crystal & space group & system & functional & remark & result \\
\hline
monoclinic Ti(AsO4)F(101) surface & No. 15 & terminated by 0.5 F (out of TiAsF), with O, O, TiAsF0.5 (out of TiAsF) and O beneath & r2SCAN & - & calculated E_gap at the surface 2.03 eV \\
monoclinic C5H6O6U & No. 14 & - & HSE06 & - & calculated bandgap in the monolayer limit 4.86 eV \\
cubic In3AlSb4(100) surface & No. 215 & terminated by half a layer of In, with 2 Sb beneath, from the bulk band edges & r2SCAN+rVV10 & - & VBM depth below vacuum 4.58 eV \\
chalcopyrite CdSiAs2 & No. 122 & arsenic on the cadmium site & r2SCAN with HSE06 band edges & - & donor level (+1/0) above Ev 0.87 eV; donor level (+1/0) below Ec 0.56 eV; acceptor level (0/-1) above Ev 1.19 eV; acceptor level (0/-1) below Ec 0.24 eV \\
cubic Cu6TaNbSe8 & No. 216 & electron self-trapping & r2SCAN & no self-trapped carrier was found & polaron binding energy 0.00 eV \\
tetragonal Ca2Ge7O16 & No. 117 & calcium vacancy, at the chemical potential limit most favorable to the defect & r2SCAN with HSE06 band edges & further charges may be stable & defect formation energy of the -2 charge state for EF at the valence band edge 8.46 eV \\
orthorhombic Co2Si & No. 62 & isolated As impurity & r2SCAN & it replaces Si & ΔH_sol at saturation 0.55 eV; relaxation volume ΔV_rel 2.9 Å³ per solute atom \\
Zr3SiO8 & I-42m & (112) surface, ending in O over O and 2 O, from the bulk band edges & HSE06 & - & EA 2.41 eV \\
monoclinic Bi2IrS4Br & No. 12 & - & r2SCAN+rVV10 & - & exfoliation energy 42.4 meV/Å²; exfoliation energy 227 meV atom⁻¹; monolayer IP 5.16 eV \\
4H-SiC & No. 186 & fluorine substitutional on carbon next to a phosphorus substitutional on carbon & HSE06 & F_C–P_C(+4) may not be converged; shallow levels aren't counted & highest stable charge state 4 e \\
sinnerite (Cu6As4S9) & - & selenium substitutional on arsenic, 1a (0.87, 0.29, 0.37), allowed μi giving the lowest defect ΔHf & r2SCAN with HSE06 band edges & further charges may be stable & defect formation energy of the 0 charge state for EF at the valence band edge 1.64 eV; defect formation energy of the -1 charge state for EF at the valence band edge 1.74 eV \\
monoclinic Na2Mn(SO4)2(11-1) surface & No. 15 & terminated by half a layer of O, with MnO3 beneath & r2SCAN+U & - & surface energy 0.48 J/m^2 \\